| compound | system | method | remark | energy per atom above the bulk-metal reference [eV] | average binding energy per atom of the supported cluster, free-atom reference (positive = bound) [eV] |
|---|---|---|---|---|---|
| 3-atom iridium nucleus on the clean monoclinic WO3(001) surface | most stable configuration found, no reaction with the surface | GGA-PBEsol | the same calculation in r2SCAN+rVV10 missed its lab check | 2.99 | 5.39 |
| cluster of 3 rhenium atoms on hydroxylated monoclinic HfO2(-111) with terminal and bridging OH densities of 2.3 and 2.3 per nm² | putative ground state, reactive adsorption included | GGA-PBEsol | the same calculation in r2SCAN+rVV10 missed its lab check; it reacts with the surface, and a lower structure may well be missing | 3.44 | 5.34 |